First-principles data

Formula, Space group, Case, Functional, Remark, Result
NiAuAg6In4, "Cm, No. 8", +1% (010) biaxial strain, LDA, -, calculated band gap 0.0 eV
TaNbO5, "Pmc21, No. 26", -, PBE, doubtful: it includes the strain energy of another functional's geometry, ΔEf -2.7 eV/atom
MgGeO2, "Cm, No. 8", -, rev-vdW-DF2, -, hole eff. mass (directional harmonic avg.) 1.810 mₑ
TiSiO4, "P-3m1, No. 164", -, PBE, doubtful, ΔEf -2.8 eV/atom
Hf2Zr3TaN6, "P3m1, No. 156", "under biaxial strain of -4.5% in the (0001) plane, other dimensions fixed", PBE, -, density of states N(E) averaged over approximately EF ± 0.4 eV 0.297 states/eV per atom; E_strained − E_unstrained 107.6 meV atom⁻¹; avg. in-plane stress (+ = tension) -35.90 GPa
Hg3Cd3STe5, "Pmmm, No. 47", at 6 GPa, r2SCAN+SOC, -, density of states N(E) averaged over approximately EF ± 0.4 eV 0.292 states/eV per atom
TiSiC2, "P63mc, No. 186", -, PET-OMAD-S (machine-learned potential), -, bulk modulus B 181 GPa
AlB7As8, Pmm2, -, PET-MAD-S 1.6+D3(BJ) (machine-learned potential), -, lowest optical-branch frequency at the BZ center (negative for an imaginary mode) -134.3 cm-1